Calculated properties

Calculations on 1T-PtSe2 (P-3m1) with r2SCAN+rVV10+SOC yield a density of states within about 0.4 eV of the Fermi level of 0.208 states/eV per atom.